Formula, Symmetry, Case, observed, Method, Remark, Specific surface energy [J/m²]
(100) ScTaB₂ surface, "Pmn2₁, #31", 6.3 Å film, -, PBEsol, -, 2.94
(101̄0) NiAs-type TiS surface, -, 11.1 Å film, -, PBEsol, -, 1.31
BaCdPF, P4/nmm, "(100) surface, 10.9 Å film", -, MACE-MPA-0 (machine-learned potential), -, 0.61
(112̄0) V₂CO surface, "R3̄m, #166", 7.3 Å film, -, PET-OMat-S (machine-learned potential), -, 2.00
(001) scheelite-type BaWO₄ surface, "I4₁/a, #88", 9.7 Å film, -, MACE-MPA-0 (machine-learned potential), -, 0.41
(110) TaNb₃ surface, "Fm3̄m, #225", 11.7 Å film, -, WC, doubtful: it includes the strain energy of another functional's geometry, 2.38
ZrN, P63/mmc, "(10-10) surface, 5.5 Å film", -, PET-OMat-S (machine-learned potential), -, 1.45
(112̄0) Al₂PAs surface, "P3m1, #156", 6.0 Å film, -, PBE, -, 0.76
CoNi2Cu3, Pmmm, "(110) surface, 8.2 Å film", -, MACE-MPA-0 (machine-learned potential), -, 1.65
(110) InSb-I surface, -, 13.8 Å film, -, vdW-DF-C09, -, 0.54
(112̄0) Cu₅Zn₂ surface, "R3̄m, #166", 6.6 Å film, -, PBEsol, doubtful: it includes the strain energy of another functional's geometry, 2.13
(110) rock-salt TiN surface, -, 5.9 Å film, -, PET-OMAD-S (machine-learned potential), -, 3.10
(100) FeNiB₂ surface, "Pmn2₁, #31", 4.6 Å film, -, PBEsol, doubtful, 3.35
(110) MgO surface, "Fm3̄m, #225", 6.0 Å film, MgO (Fm-3m): mean surface energy 1 J/m² (298 K), PBE, doubtful: it includes the strain energy of another functional's geometry, 2.11
(112̄0) CuInSSe surface, "P3m1, #156", 8.0 Å film, -, WC, doubtful: it includes the strain energy of another functional's geometry, 0.33
ReSTe, F-43m, "(001) surface, 10.2 Å film", -, r²SCAN, doubtful: it includes the strain energy of another functional's geometry, 0.59
(112̄0) CdSnP₂ surface, "R3m, #160", 4.2 Å film, -, MACE-MPA-0 (machine-learned potential), -, 0.41
(101̄0) Fe2P-type Pd₂Ge surface, -, 17.3 Å film, -, PBEsol, -, 1.54
(112̄0) NbSiC₂ surface, "P3m1, #156", 8.0 Å film, -, PBE, -, 1.89
InGaAs2, C2, "(100) surface, 8.4 Å film", -, PBE, -, 0.48
(111) α-W surface, -, 6.4 Å film, W (Im-3m): mean surface energy 2.8 J/m² (crystal-vapor), PET-OMAD-S (machine-learned potential), -, 3.83
AgAl, P-6m2, "(11-20) surface, 4.4 Å film", -, PET-OMat-S (machine-learned potential), -, 0.91
(100) LaIrSi₃ surface, "I4mm, #107", 8.6 Å film, -, r²SCAN, doubtful: it includes the strain energy of another functional's geometry, 1.32
(100) BaMgGe surface, "P4/nmm, #129", 11.6 Å film, -, BLYP, doubtful: it includes the strain energy of another functional's geometry, 0.53
PtPdGeSi, Pmn21, "(100) surface, 7.1 Å film", -, PBE, doubtful: it includes the strain energy of another functional's geometry, 1.39
(112̄0) CoCu surface, "P6̄m2, #187", 8.6 Å film, -, RPBE, doubtful: it includes the strain energy of another functional's geometry, 1.66
(010) ScGaN₂ surface, "Pmmn, #59", 9.0 Å film, -, MACE-MPA-0 (machine-learned potential), -, 0.89
(112̄0) MgZnSe₂ surface, "P3m1, #156", 4.1 Å film, -, PBE, doubtful: it includes the strain energy of another functional's geometry, 0.29
(110) HfZrC₂ surface, "P4/mmm, #123", 4.6 Å film, -, PBEsol, -, 1.98
CoNiGeSi, Pmc21, "(010) surface, 17.5 Å film", -, PBEsol, -, 2.23
(101̄0) Ti surface, "P6/mmm, #191", 6.6 Å film, "Ti (phase not stated): mean surface energy 1.7 J/m² (high temperature, printed temperature unit doubtful)", PBE, -, 2.48
(110) MgAgSb surface, "F4̄3m, #216", 6.9 Å film, -, PBE+D3(BJ), doubtful: it includes the strain energy of another functional's geometry, 1.00